Computed values

* PtSi [F-43m]: AM05 density of states within about 0.2 eV of the Fermi level 0.403 states/eV per atom, mean Fermi velocity 9.571 10⁵ m/s, energy relative to the Pnma structure 406.5 meV/atom
* Au1 Pb2 Sn2 [Aea2]: PBEsol density of states within about 0.2 eV of the Fermi level 0.488 states/eV per atom
* Pt3IrGeSi3 [Pm], at 16 GPa: PW91 density of states within about 0.2 eV of the Fermi level 0.227 states/eV per atom
* Au1 Li2 Tl1 [F4̄3m]: PBEsol density of states within about 0.2 eV of the Fermi level 0.302 states/eV per atom, mean Fermi velocity 10.38 10⁵ m/s, Drude plasma energy (mean over directions) 7.098 eV, resistivity times mean free path, ρλ (mean over directions) 10.42 10⁻¹⁶ Ω m²
* Au1 Zn2 [I4/mmm]: BLYP density of states within about 0.2 eV of the Fermi level 0.281 states/eV per atom, mean Fermi velocity 12.66 10⁵ m/s
* CoCu [P63/mmc]: PBEsol density of states within about 0.2 eV of the Fermi level 0.973 states/eV per atom, mean Fermi velocity 3.220 10⁵ m/s, spin polarisation near the Fermi level -64.42 %, largest spin moment on one atom 1.528 μB
* SnSi3C2Ge2 [Cm], -1% biaxial strain in the (001) plane: GFN1-xTB (tight binding) density of states within about 0.2 eV of the Fermi level 0.051 states/eV per atom, energy relative to the unstrained cell 1.990 meV/atom, mean in-plane stress, positive in tension -1.784 GPa
* PtPd3Ge2Si2 [Pm], +2.25% shear strain between [010] and [001]: optB88-vdW density of states within about 0.2 eV of the Fermi level 0.263 states/eV per atom, energy relative to the unstrained cell 1.636 meV/atom, shear stress 1.438 GPa
* Ga4 N3 Sb1 [P4̄3m], using the Ga₄AsN₃ cell parameters: PBE density of states within about 0.2 eV of the Fermi level 0.247 states/eV per atom
* FeB-type TiSi [Pnma]: PBE density of states within about 0.2 eV of the Fermi level 0.313 states/eV per atom
* NbMoCN [R3m], -3% biaxial strain in the (0001) plane: WC density of states within about 0.2 eV of the Fermi level 0.396 states/eV per atom, mean Fermi velocity 5.378 10⁵ m/s, energy relative to the unstrained cell 34.96 meV/atom, mean in-plane stress, positive in tension -16.90 GPa
* Co1 Fe1 Si4 [R3̄m]: PBEsol density of states within about 0.2 eV of the Fermi level 0.587 states/eV per atom